Task: estimate the r2SCAN+rVV10 on r2SCAN geometries result for (111) cleavage with P replacing Si atoms at the fracture plane in cubic Si (Fd-3m, cubic) (7.8 P atoms/nm² (1 per primitive in-plane cell), charge-neutral supercell, cleaved between atomic layers 2.36 Å apart) (remark: not checked against measurements).
Answer: change in the rigid work of separation per P atom (from the pure crystal's) -1.36 eV, peak traction (in rigid separation, estimated at r2SCAN's peak opening) 18.2 GPa and relative change in the peak traction (from the pure crystal's, estimated at r2SCAN's peak opening) -19.8 %